Q: What does DFT-PBEsol give for Nb2AsP [Pc] (+1.5% uniaxial strain along [001])?
A: The lattice parameter a is 4.770 Å, the unit-cell parameter b is 4.764 Å, the unit-cell edge length c is 6.296 Å, the crystal density is 7.351 g/cm3, the average nearest-neighbor distance ⟨d_NN⟩ is 2.551 Å and the shortest P nearest-neighbour distance is 2.544 Å.